Calculated properties

Crystal  Space group  Functional  Calculated band gap [eV]
GaAsO₄  Pnma  hybrid DFT (HSE06)  4.7